| Formula | Symmetry | Theory | Remark | E$_f$ [eV per atom] |
|---|---|---|---|---|
| barium bismuth tantalum oxide (Ba$_2$BiTaO$_6$) | C2/m | HSE06 hybrid DFT | - | -2.62 |
| Rh$_2$Cu$_3$Al$_3$ intermetallic | P$\bar{6}$2m | r2SCAN meta-GGA | - | -0.50 |
| Na3Li5S4 | Pm | r2SCAN meta-GGA | - | -1.36 |
| InGaAl2Sb3As | Cm | optB88-vdW | doubtful: it includes the strain energy of another functional's geometry | -0.02 |
| Cu$_2$ZnGeSe$_2$STe | P1 | WC | doubtful: it includes the strain energy of another functional's geometry | -0.31 |
| RbGaPH | P6$_3$mc | GGA-PBEsol | - | -0.38 |
| tantalum gallium germanide (Ta$_2$GaGe) | R3m | RPA@r²SCAN | - | -0.09 |
| barium cadmium copper oxide (BaCdCu$_2$O$_4$) | Cmmm | r2SCAN meta-GGA | - | -1.25 |